{"compound": "CdK4P2", "space_group": "R-3m", "method": "r2SCAN+rVV10", "zz component of the Cd electric-field-gradient tensor in its principal axis system [×10²¹ V/m²]": -33.2, "EFG asymmetry parameter η at the Cd site": 0.00, "zz component of the P electric-field-gradient tensor in its principal axis system [×10²¹ V/m²]": 4.21, "EFG asymmetry parameter η at the P site": 0.00}
{"compound": "CuCa2O2F2", "space_group": "I4/mmm", "method": "r2SCAN+U", "shortest Cu–O bond length [Å]": 1.92, "shortest Ca–F bond length [Å]": 2.35}
{"compound": "Pa", "space_group": "Fm-3m", "method": "r2SCAN", "per-atom electron population of the occupied Pa(6d) states": 2.7, "protactinium 6d band centre (filled states only, Fermi level at zero) [eV]": -2.19, "per-atom electron population of the occupied Pa(5f) states": 1.7, "protactinium 5f band centre (filled states only, Fermi level at zero) [eV]": -1.08}
{"compound": "Ba4GeN4", "space_group": "P-1", "method": "r2SCAN+SOC", "hole-band spin splitting [meV]": 0.00, "coefficient α of the SOC-induced valence-band spin splitting [eV Å]": 0.00, "spin splitting of the conduction band [meV]": 0.00, "spin-splitting strength α in the conduction band [eV Å]": 0.00}
{"compound": "Y3MgIn3Te8", "space_group": "R-3m", "method": "r2SCAN+rVV10", "volume-normalized absorption cross section of a small nanosphere in water (400–700 nm) [μm²/μm³]": 5.9, "volume-normalized absorption cross section of a small nanosphere in water (700–1350 nm) [μm²/μm³]": 4.0}
{"compound": "NiGeS3", "space_group": "C2/m", "method": "r2SCAN+rVV10", "ratio of bulk modulus to shear modulus": 1.80, "v_l [km/s]": 3.71, "shear-wave speed c_s [km/s]": 2.10, "average speed of sound [km/s]": 2.33, "θ_D [K]": 255, "theoretical minimum κ_L [W/m-K]": 0.59}
{"compound": "InCo2Zr6", "space_group": "Immm", "method": "r2SCAN", "calculated band gap E_g [eV]": 0.0}
{"compound": "TaMn5Al4", "space_group": "P4/mmm", "method": "r2SCAN", "Bader partial charge averaged over Ta sites [e]": 0.18, "Bader partial charge averaged over Mn sites [e]": -0.37, "Bader partial charge averaged over Al sites [e]": 0.42}